compound & symmetry & functional & computed band gap [eV] \\
\hline
Ca$_2$N$_3$Nb & Cmce, orthorhombic & hybrid DFT (HSE06) & 2.80 \\